Computed values

Task: estimate the r2SCAN meta-GGA result for NiAu2AgIn in P3m1.
Answer: formation enthalpy 0.00 eV per atom

Task: estimate the SevenNet-0 (machine-learned potential) result for K$_{2}$LiYI$_{6}$ in Fm-3m.
Answer: formation enthalpy -1.50 eV per atom

Q: What does PET-MAD-S 1.6 (machine-learned potential) give for chalcopyrite AuInTe$_{2}$?
A: The formation enthalpy is -0.30 eV per atom.

Task: estimate the PET-OMat-S+D3(BJ) (machine-learned potential) result for ordered Mg$_{0.75}$Zn$_{0.25}$S in P-43m.
Answer: formation enthalpy -1.34 eV per atom

Task: estimate the DFT (PBEsol) result for Ag2HgPbS2TeSe in P1.
Answer: formation enthalpy -0.10 eV per atom

Q: What does HSE06 hybrid DFT give for Ba$_{3}$Au$_{2}$Cu$_{2}$As$_{4}$ in P-3m1?
A: The formation enthalpy is -0.73 eV per atom.

Q: What does rVV10 give for BeZnIBr$_{3}$ in P1?
A: The formation enthalpy is -1.08 eV per atom.

Q: What does MACE-MPA-0 (machine-learned potential) give for CaTl2SiSe4 in I-42m?
A: The formation enthalpy is -0.82 eV per atom.

Q: What does DFT (PBEsol) give for ordered LuTlS$_{0.5}$Se$_{1.5}$ in P3m1?
A: The formation enthalpy is -1.34 eV per atom.

Task: estimate the SevenNet-0 (machine-learned potential) result for Fe$_{3}$Ir in Pm-3n.
Answer: formation enthalpy -0.09 eV per atom

Q: What does PET-OMAD-S+D3(BJ) (machine-learned potential) give for half-Heusler TiIrAs?
A: The formation enthalpy is -0.76 eV per atom.

Q: What does DFT (PBEsol) give for ordered AgI$_{0.25}$Cl$_{0.25}$Br$_{0.5}$ in I-4?
A: The formation enthalpy is -0.37 eV per atom.

Task: estimate the PBEsol+SOC result for Tl3Cd2Cl7 in I4/mmm (remark: doubtful: it includes the strain energy of another functional's geometry).
Answer: formation enthalpy -0.98 eV per atom

Q: What does r2SCAN meta-GGA give for HfSi2 in P6222?
A: The formation enthalpy is -0.46 eV per atom.

Task: estimate the PET-OMat-S (machine-learned potential) result for ordered Zr$_{2}$Si$_{0.75}$Ge$_{0.25}$ in P422.
Answer: formation enthalpy -0.77 eV per atom

Task: estimate the DFT (PBEsol) result for Fr2KScI6 in Fm-3m, #225.
Answer: formation enthalpy -1.58 eV per atom

Q: What does DFT-LDA give for Sn2Sc2Se5 in P-3m1?
A: The formation enthalpy is -1.08 eV per atom.

Q: What does PET-OMat-S (machine-learned potential) give for Ca$_{2}$Cu$_{2}$Sn in Cmmm (remark: doubtful: it relaxed to a cell whose proportions differ from the given one's by over 8%)?
A: The formation enthalpy is -0.34 eV per atom.

Q: What does SOGGA11 give for ordered LiAl$_{0.5}$In$_{0.5}$Se$_{2}$ in I-4 (remark: doubtful: it includes the strain energy of another functional's geometry)?
A: The formation enthalpy is -0.92 eV per atom.

Task: estimate the DFT-LDA result for ordered KCaP$_{0.5}$As$_{0.5}$ in P4mm.
Answer: formation enthalpy -0.87 eV per atom

Q: What does HSE06 hybrid DFT give for Cu2AlInSeSTe2 in P1?
A: The formation enthalpy is -0.58 eV per atom.

Q: What does optB88-vdW give for IrSi$_{2}$ in Pnnm?
A: The formation enthalpy is -0.29 eV per atom.

Q: What does DFT (PBEsol) give for KSbS in P21/m?
A: The formation enthalpy is -0.63 eV per atom.

Task: estimate the MACE-MPA-0 (machine-learned potential) result for ordered AgSbSe$_{0.5}$S$_{2.5}$ in Cm.
Answer: formation enthalpy -0.02 eV per atom